A neutral Sc-on-Sb antisite in ScSbO4 [I41md] (supercell of 24 atoms) was studied in MS-B86bl, where its net spin magnetic moment per cell equals 2 μ_B and its largest atomic spin magnetic moment equals 0.573 μ_B.
A Nb atom occupying an Y lattice site in fergusonite-type yttrium orthovanadate (1 out of 4) was studied in DFT-PBEsol (remark: doubtful: it relaxed to a cell whose proportions differ from the given one's by over 8%), where its net spin magnetic moment per cell equals 2 μ_B and its largest atomic spin magnetic moment equals 0.456 μ_B.
Within DFT-PBEsol, a Cr atom occupying a Ge lattice site in Ge2As2Te5 [P-3m1] (1 out of 8) (remark: doubtful: the run may have ended in a false, metastable or unconverged electronic or spin state) is found to have a net spin magnetic moment per cell of 0.000 μ_B and a largest atomic spin magnetic moment of 0.000 μ_B.
A F atom occupying an O lattice site in K4IrO4 [C2/m] (1 out of 16) was studied in DFT-PBEsol (remark: doubtful: the cell isn't fully relaxed), where its net spin magnetic moment per cell equals 11 μ_B and its largest atomic spin magnetic moment equals 1.277 μ_B.
A Sr atom occupying a K lattice site (site 1 of 2) in K2ScTlI6 [R3] (1 out of 8) was studied in DFT-PBEsol, where its net spin magnetic moment per cell equals 1 μ_B and its largest atomic spin magnetic moment equals 0.215 μ_B.
Within DFT-PBEsol, a neutral Ti-on-Ni antisite in Zr2TiNi4Sb4 [I-42m] (supercell of 33 atoms) (remark: doubtful) is found to have a net spin magnetic moment per cell of 0.190 μ_B and a largest atomic spin magnetic moment of 0.084 μ_B.
A neutral Sb vacancy (9-fold site) in K2NaInSb2 [Cmce] (24-atom cell) was studied in DD-RSH-CAM, where its net spin magnetic moment per cell equals 1 μ_B and its largest atomic spin magnetic moment equals 0.105 μ_B.
Within r2SCAN+D3(BJ)-ATM, a N atom occupying an O lattice site in Ba2LaTaO6 [R-3] (1 out of 18) is found to have a net spin magnetic moment per cell of 1 μ_B and a largest atomic spin magnetic moment of 0.688 μ_B.
Cr substituting for Te (site 3 of 3) in α-As2Te3 [C2/m] (1 in 18) was studied in HSE06+D3(BJ) (remark: doubtful: the k-mesh, or the interpolation on it, may be too coarse), where its net spin magnetic moment per cell equals 4 μ_B.
Within DFT (LDA), an Au atom occupying an Al lattice site in α-alumina (1 out of 16) is found to have a net spin magnetic moment per cell of 2 μ_B and a largest atomic spin magnetic moment of 0.869 μ_B.
Sb substituting for Mn in Na2MnGeO4 [Pc] (1 in 4) was studied in BEEF-vdW, where its net spin magnetic moment per cell equals 16 μ_B and its largest atomic spin magnetic moment equals 4.402 μ_B.
A neutral Cl monovacancy in RbCdIrCl6 [P312] (supercell of 27 atoms) was studied in DFT-PBEsol, where its net spin magnetic moment per cell equals 1 μ_B and its largest atomic spin magnetic moment equals 0.556 μ_B.